compound  space group  case  method  remark  result
GaAl₂N₂As  P3m1, no. 156  -0.75% equibiaxial strain in (101̄0)  PBEsol  -  volume 13.7 Å^3/atom
Ga₂NAs  R3m, no. 160  -  PBEsol  -  volume 16.7 Å^3/atom
titanium niobium carbide TiNbC  R3m, no. 160  -  r²SCAN  -  volume 13.7 Å^3/atom
manganese tin chloride MnSnCl₆  P312, no. 149  -  PBEsol+DMFT  not the ground state  largest screened d-shell local moment in the paramagnetic phase 4.816 μB; maximum instantaneous local moment of a d shell 4.835 μB
PbFBr  Cmcm, no. 63  initial symmetry P21/m  HSE06  doubtful: it includes the strain energy of another functional's geometry  formation enthalpy -1.72 eV per atom
demicheleite-(I) (BiSI)  -  -  r²SCAN+D3(BJ)  -  harmonic average of the effective mass of holes over crystal directions 1.007 mₑ
gold bismuth telluride AuBiTe  C2/c, no. 15  -  r²SCAN  -  formation enthalpy -0.14 eV per atom
ZnN6  C2  -  r²SCAN  doubtful  effective mass of electrons 1.38 mₑ